Computed values

When γ-germanium monoselenide (P6_3mc, no. 186) (at T = 300 K) is calculated with r²SCAN+rVV10, the ω at 50% κph accumulation is 52 cm^-1 and the ω at 90% κph accumulation is 103 cm^-1. We ran DFT-r2SCAN on Dy1 Pb1 Pd1 (P-62m, no. 189) and found that its Δa/a0 in percent at a ΔV/V0 of 1% is 0.29 and its relative change in cell parameter c (%) for a relative volume change of 1% is 0.43.